Calculated properties

Crystal & System & Theory & Density of states within about 0.2 eV of the Fermi energy [states/eV per atom] \\
\hline
MgZrAg & (110) film, about 12 Å thick (on the ordered crystal's own axes), with Au for the outermost Ag & SCAN+rVV10 & 0.601 \\